DFT results

| Formula | Functional | Result |
|---|---|---|
| Ge in the Si(001) surface at a strain of +2% and I chemical potential Δμ = −0.45 eV | Our DFT code (LDA) | γ_surf 0.607 J m-2; potential for clearing -1.23 eV; avg. surface stress -0.0816 N/m; phase-boundary distance 0.73 eV; ΔE_seg -0.0380 eV |
| Sn in the Si(001) surface at a strain of −3% and Sb chemical potential Δμ = −0.29 eV | VASP (PBE) | γ_surf 0.660 J m-2; potential for clearing -0.811 eV; phase-boundary distance 0.52 eV |